Simulation summary

Q: What does optB88-vdW//rev-vdW-DF2 give for CCC* → C2* + C* on Co/Si-terminated CoSi(100) (remark: not checked against measurements; the surface itself rearranges)?
A: The surface reaction energy ΔE, each adsorbate in its own cell is 0.63 eV.